Calculated properties

According to r2SCAN, CsNiC2N2Cl in I4/mmm, tetragonal has a closest C–N contact distance of 1.16 Å, a closest Ni–C contact distance of 1.83 Å, a closest Ni–N contact distance of 2.02 Å, a closest Ni–Cl contact distance of 2.47 Å and a closest Cs–Cl contact distance of 3.56 Å. At the r2SCAN level, Ga6RuMg2 in P-3m1, trigonal shows a closest Ru–Ga contact distance of 2.57 Å and a closest Mg–Ga contact distance of 2.91 Å. According to r2SCAN+U, Ba2Sr2La2Cu6O13 in Fmm2 has a closest Cu–O contact distance of 1.80 Å, a closest La–O contact distance of 2.45 Å, a closest Sr–O contact distance of 2.59 Å and a closest Ba–O contact distance of 2.75 Å. At the r2SCAN level, Ag3K7O8 in P1, triclinic shows a closest Ag–O contact distance of 1.97 Å and a closest K–O contact distance of 2.49 Å. At the r2SCAN level, LaAm4N5 in I4/m shows a closest Am–N contact distance of 2.39 Å and a closest La–N contact distance of 2.54 Å. According to r2SCAN+rVV10, SnGaCu2Te4 in I-42m, tetragonal has a closest Cu–Te contact distance of 2.57 Å, a closest Ga–Te contact distance of 2.63 Å and a closest Sn–Te contact distance of 2.93 Å. At the r2SCAN+rVV10 level, ZnEuCsSe3 in Cmcm, orthorhombic shows a closest Zn–Se contact distance of 2.43 Å, a closest Eu–Se contact distance of 2.92 Å and a closest Cs–Se contact distance of 3.60 Å. According to r2SCAN, V5W4Fe in P4/mmm has a closest V–Fe contact distance of 2.59 Å and a closest V–W contact distance of 2.64 Å.